single Ru adatom at an A step (with a square microfacet) of Os(0001) / r²SCAN+rVV10 / distance to the nearest Os atom (at the step's foot) 2.52 Å / Bader charge (at the step's foot) 0.04 e / magnitude of its Hirshfeld spin moment (at the step's foot) 0.85 μB